Calculated properties

## gaseous AgO, name: silver monoxide
ωB97M-V without VV10//ωB97X-D3(BJ) results
dipole moment: 5.47 D

## gaseous AsCl2(OEt), name: dichloro(ethoxy)arsine
ωB97M-V without VV10//ωB97X-D3(BJ) results
dipole moment: 1.51 D

## an isolated pair of neutral He and Fe atoms, lowest electronic state found, positive if the Fe end is positive
scalar-relativistic r²SCAN results
dipole moment (0.05 Å apart): 0.63 D
dipole moment (0.07 Å apart): 0.76 D
dipole moment (0.1 Å apart): 0.75 D
dipole moment (0.125 Å apart): 0.71 D
dipole moment (0.15 Å apart): 0.70 D
dipole moment (0.2 Å apart): 1.19 D

## gaseous WO(CH3N(CH3)NH)Cl3
ωB97X-D3(BJ) results
dipole moment: 8.22 D

## gaseous GaH2(OEt), name: ethoxodihydridogallium
ωB97M-V without VV10//ωB97X-D3(BJ) results
dipole moment: 1.12 D

## gaseous BBr3(C2H4)
PBE0-D3(BJ) results
dipole moment: 0.28 D
HOMO energy: -7.97 eV
theoretical HOMO-LUMO gap: 6.01 eV
zero-point energy: 152.0 kJ/mol
standard entropy at 298 K: 437 J/(mol K)
harmonic wavenumber of the strongest infrared band: 832 cm-1

## free pair of neutral carbon and germanium atoms, lowest-energy state found, μ > 0 for Ge(δ+) polarity
scalar-relativistic r²SCAN results
dipole moment (0.9 Å apart): 0.98 D
dipole moment (1 Å apart): 1.24 D
dipole moment (1.1 Å apart): 1.43 D
dipole moment (1.2 Å apart): 1.59 D
dipole moment (1.3 Å apart): 1.76 D
dipole moment (1.4 Å apart): 1.90 D

## gaseous PbH3, name: lead trihydride
ωB97M-V without VV10//ωB97X-D3(BJ) results
dipole moment: 0.51 D

## free pair of neutral copper and ruthenium atoms, lowest-energy state found, μ > 0 for Ru(δ+) polarity
scalar-relativistic r²SCAN results
dipole moment (0.7 Å apart): 3.94 D
dipole moment (0.8 Å apart): 4.15 D
dipole moment (0.9 Å apart): 4.09 D
dipole moment (1 Å apart): 3.83 D
dipole moment (1.1 Å apart): 3.48 D
dipole moment (1.2 Å apart): 3.09 D

## an isolated pair of neutral Al and Cl atoms, lowest electronic state found, positive if the Cl end is positive
scalar-relativistic r²SCAN results
dipole moment (0.9 Å apart): 2.67 D
dipole moment (1 Å apart): 2.67 D
dipole moment (1.1 Å apart): 2.62 D
dipole moment (1.2 Å apart): 2.57 D
dipole moment (1.3 Å apart): 2.47 D
dipole moment (1.4 Å apart): 2.29 D

## gaseous GaF2I
ωB97X-D3(BJ) results
dipole moment: 2.10 D

## gaseous [FeCl2]2
PBE0-D3(BJ) results
remark: a ground state's spin is unsure
dipole moment: 0.04 D
HOMO energy: -8.15 eV
theoretical HOMO-LUMO gap: 4.96 eV
zero-point energy: 14.7 kJ/mol
standard entropy at 298 K: 416 J/(mol K)
harmonic wavenumber of the strongest infrared band: 440 cm-1

## gaseous Cu(hfac)(PMe3), hfac: hexafluoroacetylacetonato
PBE0-D3(BJ) results
dipole moment: 7.34 D
HOMO energy: -6.53 eV
theoretical HOMO-LUMO gap: 4.59 eV
zero-point energy: 476.6 kJ/mol
standard entropy at 298 K: 641 J/(mol K)
harmonic wavenumber of the strongest infrared band: 1230 cm-1

## gaseous C4H9F3Si (SMILES C[Si](C)(C)C(F)(F)F), from the crystal with space group P21/m, 2 formula units per primitive cell
rev-vdW-DF2 results
dipole moment: 3.29 D
lowest harmonic wavenumber: 40 cm-1
mean Si-C bond length: 1.889 Å

## gaseous WO2(OiPr)2, name: diisopropoxodioxotungsten
ωB97M-V without VV10//ωB97X-D3(BJ) results
dipole moment: 2.70 D

## gaseous MoCpH, name: (cyclopentadienyl)hydridomolybdenum
ωB97M-V without VV10//ωB97X-D3(BJ) results
remark: a ground state's spin is unsure
dipole moment: 2.61 D

## free pair of neutral nitrogen and silicon atoms, lowest-energy state found, μ > 0 for Si(δ+) polarity
scalar-relativistic r²SCAN results
dipole moment (0.1 Å apart): 4.47 D
dipole moment (0.125 Å apart): 4.45 D
dipole moment (0.2 Å apart): -2.15 D
dipole moment (0.25 Å apart): -2.03 D
dipole moment (0.3 Å apart): -2.03 D
dipole moment (0.35 Å apart): -2.30 D

## gaseous CuCp(PF3)
PBE0-D3(BJ) results
dipole moment: 0.09 D
HOMO energy: -6.45 eV
theoretical HOMO-LUMO gap: 5.69 eV
zero-point energy: 247.6 kJ/mol
standard entropy at 298 K: 403 J/(mol K)
harmonic wavenumber of the strongest infrared band: 905 cm-1

## gaseous Zr(NMe2)(OH)3, name: (dimethylamido)trihydroxozirconium
ωB97M-V without VV10//ωB97X-D3(BJ) results
dipole moment: 0.42 D

## gaseous [MoF5]2
PBE0-D3(BJ) results
remark: a ground state's spin is unsure
dipole moment: 0.00 D
HOMO energy: -8.56 eV
theoretical HOMO-LUMO gap: 3.27 eV
zero-point energy: 64.9 kJ/mol
standard entropy at 298 K: 517 J/(mol K)
harmonic wavenumber of the strongest infrared band: 777 cm-1

## gaseous NbI3, name: niobium triiodide
ωB97M-V without VV10//ωB97X-D3(BJ) results
dipole moment: 0.92 D

## gaseous PtH(SiHCl2)(CH3)2(cod), cod: 1,5-cyclooctadiene
ωB97X-D3(BJ) results
dipole moment: 6.07 D

## free pair of neutral helium and xenon atoms, lowest-energy state found, μ > 0 for Xe(δ+) polarity
scalar-relativistic r²SCAN results
dipole moment (0.8 Å apart): 1.79 D
dipole moment (0.9 Å apart): 0.50 D
dipole moment (1 Å apart): -1.03 D
dipole moment (1.1 Å apart): -2.42 D
dipole moment (1.2 Å apart): -2.95 D
dipole moment (1.3 Å apart): -2.76 D

## free pair of neutral sodium and gallium atoms, lowest-energy state found, μ > 0 for Ga(δ+) polarity
scalar-relativistic r²SCAN results
dipole moment (1 Å apart): -4.01 D
dipole moment (1.1 Å apart): -4.14 D
dipole moment (1.2 Å apart): -4.26 D
dipole moment (1.3 Å apart): -4.35 D
dipole moment (1.4 Å apart): -4.42 D
dipole moment (1.5 Å apart): -4.48 D